According to DFT (r2SCAN), AsLiO₃ (C2/c) has a net spin moment of 0.00 μ_B/atom. According to DFT (r2SCAN), Ge₂InO₇Tb (C2) (remark: 4f moments left out) has a net spin moment of 0.00 μ_B/atom. According to hybrid DFT (HSE06), Cu6CdGeS8 (F-43m) has a net spin moment of 0.00 μ_B/atom. According to DFT (r2SCAN), Y2TaC2 (C2/c) has a net spin moment of 0.00 μ_B/atom. At the DFT (r2SCAN) level, ordered Hf₀.₂Zr₀.₈C (I4/mmm) shows a net spin moment of 0.00 μ_B/atom. According to DFT (r2SCAN), Ba₂GeN (Pnma) (remark: the magnetic order is undecided) has a net spin moment of 0.08 μ_B/atom. At the DFT (r2SCAN) level, CaPbAl4O8 (P21) shows a net spin moment of 0.00 μ_B/atom. According to DFT (r2SCAN), TaMnCo4 (F-43m) has a net spin moment of 1.55 μ_B/atom. According to DFT (r2SCAN), CuInSm (P-62m) (remark: 4f moments left out) has a net spin moment of 0.00 μ_B/atom. At the DFT (r2SCAN) level, CrPd₆Te₂ (I4mm) shows a net spin moment of 0.00 μ_B/atom. According to DFT (r2SCAN), Sr3Ga2O6 (P21) has a net spin moment of 0.00 μ_B/atom. At the DFT (r2SCAN) level, GdNi₂Sn (Pmma) (remark: the magnetic order is undecided) shows a net spin moment of 1.79 μ_B/atom. At the DFT (LDA) level, Ta4N5 (I4/m) shows a net spin moment of 0.00 μ_B/atom. According to DFT (r2SCAN), BaO₄Y₂ (Pnma) has a net spin moment of 0.00 μ_B/atom. According to PBE0, AuBa₃F₃₂La₈ (P1) (remark: the magnetic order is undecided) has a net spin moment of 0.02 μ_B/atom. According to DFT (r2SCAN), Ca7ScF16 (Fm-3m) (remark: the magnetic order is undecided) has a net spin moment of 0.04 μ_B/atom. At the r²SCAN+rVV10 level, Ag3Cd (I4/mmm) shows a net spin moment of 0.00 μ_B/atom. According to HSEsol, GaGe₂₆Te₂₇ (Fm-3m) has a net spin moment of 0.00 μ_B/atom. At the r²SCAN+rVV10 level, Nb₁₂PbSe₁₆ (P-1) shows a net spin moment of 0.00 μ_B/atom. According to r²SCAN+rVV10, Ag2HgSiTeS3 (Cm) has a net spin moment of 0.00 μ_B/atom. According to r²SCANh, Cu₁₈MgO₃₆Sc₁₇ (P-3m1) has a net spin moment of 0.01 μ_B/atom. At the r²SCAN+U level, Cr₂Ga₄O₉ (P-3c1) shows a net spin moment of 0.00 μ_B/atom. According to r²SCAN+rVV10, Sb₂Sc₃ (P4/nmm) (remark: the magnetic order is undecided) has a net spin moment of 0.10 μ_B/atom. According to DFT (r2SCAN), Cu₂Gd₂Tl (P4/mbm) has a net spin moment of 3.06 μ_B/atom.